Y on In's site in bixbyite In2O3 (Ia-3) (C2-symmetric In site, neutral) was studied in r²SCAN, where its d(Y–O) for the 2 closest O atoms equals 2.20 angstrom, its radial force constant kr between Y and each of its 2 nearest O neighbours equals 6.0 eV/Å², its Y–O distance (3rd to 4th nearest O atoms) equals 2.25 angstrom, its k_stretch(Y–O) for the 3rd–4th nearest O equals 4.7 eV/Å², its interatomic distance r between Y and its 5th–6th closest O atoms equals 2.30 angstrom and its k_stretch(Y–O) for the 5th–6th nearest O equals 3.4 eV/Å².
An Y-for-Zn substitution (Y_{Zn}) in zinc indium gallium oxide (ZnInGaO4) (R3m) (modeled as ordered, charge state q = +1) was studied in GGA-PBEsol (remark: its small supercell probably lowers the symmetry), where its d(Y–O) for the 2 closest O atoms equals 2.12 angstrom, its radial force constant kr between Y and each of its 2 nearest O neighbours equals 9.6 eV/Å², its Y–O distance (3rd to 4th nearest O atoms) equals 2.14 angstrom, its k_stretch(Y–O) for the 3rd–4th nearest O equals 9.3 eV/Å², its d(Y–O) for the 5th nearest O atom equals 2.39 angstrom and its Y–O stretching force constant for the 5th nearest O atom equals 1.8 eV/Å².